crystal & system & functional & remark & result \\
\hline
Ge substituting for Ta in amorphous Ta$_{50}$Si$_{20}$N$_{30}$ & mean over sites & r²SCAN & not checked against measurements; a learned potential made the glass; only 2 sites gave a value; sites were chosen for an easy hop of the host's atom & E$_m$ into a neighbouring V_Ta 0.82 eV \\
Y on Ta's site in amorphous Ta4N & mean over sites & RPBE on r²SCAN geometries & not checked against measurements; a learned potential made the glass; only 1 site gave a value; sites were chosen for an easy hop of the host's atom & E$_m$ into a neighbouring V_Ta 0.25 eV; E$_a$(vacancy hop) − E$_a$(Ta self-hop), from barrier difference minus vacancy binding -1.56 eV \\